DFT results

We ran r2SCAN+rVV10 on TaCl5 adsorbed on α-cristobalite SiO2(101) with 4.9 F per nm² (coverage 0.61 per nm², intact) and found that its shortest bond from adsorbate Ta to surface F is 2.50 Å and its largest change in Ta-Cl bond length on adsorption is 0.049 Å.
We ran HISS on a nearest-neighbor v_O–Li_Ga pair in beta-gallium oxide (CN(Ga site) = 6 O at 2.00 Å on average, CN(O site) = 3 Ga at 1.87 Å on average, total moment 1 μ_B in the -1 charge state and 0 μ_B in the -2 charge state, using the metastable structure of the -1 charge state) (remark: one charge is never the lowest (negative U); this method missed its lab check) and found that its transition level above valence band (-1/-2) is 3.26 eV and its transition level below conduction band (-1/-2) is 2.13 eV.
When interstitial H at the Frank partial of vacancy type in Si [Fd-3m] (Burgers vector 1/3⟨111⟩, line along ⟨110⟩, fault plane (111), core structure: 5/7 ring, with every atom fourfold, one defect per 15.4 Å of line) is calculated with r2SCAN (remark: this method missed its lab check), the binding energy to the dislocation (positive if they attract, Fermi level at mid-gap, charge 0 at the core and +1 in the bulk) is 0.82 eV, the binding energy to the dislocation (positive if they attract, charge +1) is 0.73 eV, the binding energy to the dislocation (positive if they attract, charge 0) is 1.04 eV and the binding energy to the dislocation (positive if they attract, charge -1) is 1.09 eV.
When V migration by the interstitial mechanism in ZrN [Fm-3m] is calculated with RPBE on r2SCAN geometries (remark: not checked against measurements), the migration barrier (in all three dimensions) is 0.68 eV and the solution energy at the highest saddle (against bulk V) is 8.18 eV.
When a surface O atom (bonded to 2 Al, and to Al of the adsorbate; accepting an H bond from O; level with the adsorbate-free surface's top heavy atom) beside the adsorbed product of the step O-AlEt2* + O3 → O-AlEt(CH2CH2-OOOH)* (earlier: AlEt3 monomer binds at O-H and loses Et as C2H6) on hydroxylated α-Al2O3(0001) surface with 15.3 bridging OH groups per nm² (adsorbed at an areal density of 0.73/nm²) is calculated with HSE06 ΔSCF on r2SCAN+rVV10 geometries (remark: its lab check passed, but had no case like this; the product may have lower forms), the core-level O 1s binding energy (from the vacuum level of the adsorbate-free surface, calibrated to one measured line) is 533.73 eV and the core-level O 1s binding-energy shift (relative to the substrate's own line) is -0.42 eV.
We ran r2SCAN on a nearest-neighbor H_i–Sc_Hf pair in polar orthorhombic hafnium oxide [Pca21] (charge 0, C1 symmetry, local vibrational mode: the 3rd highest of 3, a bend or wag of H across its bond to O) (remark: may lie within the host's longitudinal optical band) and found that its share of the mode's kinetic energy (on the defect's H) is 0.66 and its share of the mode's kinetic energy (on an O 0.97 Å from the defect's H) is 0.07.
When strontium- and hafnium-codoped wurtzite AlN, with 4.17% and 4.17% of cation sites occupied, respectively (zero stress, single Al44Sr2Hf2N48 SQS, lowest-energy unconstrained switching path found, 48 f.u. reversed) is calculated with HSE06 on r2SCAN+rVV10 geometries (remark: not checked against measurements), the switching barrier is 74.0 meV per formula unit.
When the reactant complex of the gas-phase abstraction Cu(P(CH3)3)(acac) + NH2 → Cu(CH3C(O)CHC(CH2)O)(P(CH3)3) + NH3 (doublet; acac: acetylacetonate) is calculated with r2SCAN-D4//ωB97X-D3(BJ) (remark: not checked against measurements), the enthalpy at 298 K relative to the separated reactants is -117.0 kJ/mol.
When the Si-Si bond oxidation of Si(OH)3-Si(GeH3)3 (SiGe cluster model) by HO2⁻ in aqueous solution (extra explicit H2O: 3, etchant: 1 mol/L, reaction type: multistep oxidation) is calculated with ωB97M-V/C-PCM//B3LYP-D4 (remark: this method missed its lab check), the Gibbs energy barrier at 25 °C (largest rise from the reactants or any minimum reached first) is 33.6 kJ/mol and the log10 of the Eyring rate per bond in s⁻¹ (25 °C, 1 mol/L of etchant) is 6.9.
We ran harmonic transition-state theory on r2SCAN+rVV10//rev-vdW-DF2 on the Langmuir–Hinshelwood step SiH4* + Cl* → SiH3* + HCl* on the (211) surface of Rh precovered with 5.6 Cl per nm² (periodic surface cell of 1.07 square nanometres) (remark: the same calculation in rev-vdW-DF2 missed its lab check on clean surfaces' barriers; an adsorbed state may be short-lived; only a state on top of the layer, and a chemisorbed one may have been missed; it may split as it lands; only an estimate, as no saddle converged; the slab's lower magnetic state isn't used) and found that its log10 of the forward rate constant in s⁻¹ (200 °C, per site at unit coverages) is 9.1, its log10 of the forward rate constant in s⁻¹ (300 °C, per site at unit coverages) is 9.4 and its log10 of the forward rate constant in s⁻¹ (400 °C, per site at unit coverages) is 9.6.
We ran optB88-vdW//rev-vdW-DF2 on the CH3CH(CH3)OH* → CH3CH(CH2)OH* + H* step on the (0001) facet of Ru precovered with 1.3 DMBD per nm² (1.59 nm² cell, dmbd: 2,3-dimethylbutadiene) (remark: the same calculation in rev-vdW-DF2 missed its lab check on clean surfaces' barriers; any barrier to entering the layer is left out) and found that its energy of the transition state relative to the gas-phase reactant is -0.04 eV.
We ran rev-vdW-DF2 on Mo(cyclo[CCHCHCHCH]) adsorbed on Si-terminated Mo5Si3(110) and found that its shortest bond from adsorbate Mo to surface Si is 2.42 Å, its shortest bond from adsorbate Mo to surface Mo is 2.59 Å, its shortest bond from adsorbate C to surface Mo is 2.24 Å, its longest Mo-C bond length within the adsorbate is 2.37 Å and its longest C-C bond length within the adsorbate is 1.47 Å.